Simulation summary

At the DFT (PBEsol) level, the (010) surface of FeSbSe (space group P21/c) (12.1 Å film) shows a surface energy of 1.16 J/m².
At the hybrid DFT (HSE06) level, orthorhombic MgSnO₂(100) surface (space group Ama2) (14.5 Å thick film) shows a surface energy of 0.61 J/m².
According to r2SCAN+SOC, tetragonal CaV₂Ga₄(101) surface (space group I4/mmm) (4.0 Å thick film) (remark: doubtful: it includes the strain energy of another functional's geometry) has a surface energy of 1.47 J/m².
At the optPBE-vdW level, tetragonal Pb₃Sn₂SSe₄(100) surface (space group I4/mmm) (8.5 Å thick film) (remark: doubtful: it includes the strain energy of another functional's geometry) shows a surface energy of 0.36 J/m².
According to WC, tetragonal Zr₂PdGa(110) surface (space group P4/mmm) (8.5 Å thick film) (remark: doubtful: it includes the strain energy of another functional's geometry) has a surface energy of 1.72 J/m².
At the hybrid DFT (HSE06) level, orthorhombic Ta₁₁W(010) surface (space group Cmmm) (20.8 Å thick film) (remark: doubtful: it includes the strain energy of another functional's geometry) shows a surface energy of 2.63 J/m².
According to BEEF-vdW, tetragonal TaPt(110) surface (space group P4/mmm) (5.9 Å thick film) (remark: doubtful: it includes the strain energy of another functional's geometry) has a surface energy of 2.49 J/m².
At the hybrid DFT (HSE06) level, tetragonal ordered Ta₀.₅Nb₀.₅C(001) surface (space group I4₁/amd) (4.4 Å thick film) (remark: doubtful: it includes the strain energy of another functional's geometry) shows a surface energy of 1.82 J/m².